{"compound": "Si(100)-(2×1), with one H on each dimer atom versus amorphous Si3N4 with 4.3 NH2 and 4.3 NH per nm²", "system": "initial uptake of bis(acetylacetonato)dioxomolybdenum with no inhibitor, precursor at 10 Pa", "method": "transition-state theory on rev-vdW-DF2//r²SCAN+rVV10 (no better than guessing on published processes)", "remark": "this method missed its lab check on sticking probabilities; first steps on ideal surfaces, not a film's selectivity; one patch of a glass that a learned potential made; the slab has a lower form; this approach missed its lab check on selectivity; uptake on Si3N4 may be too low", "log10 uptake rate ratio (H-terminated Si/Si3N4) at 150 °C": -2.1}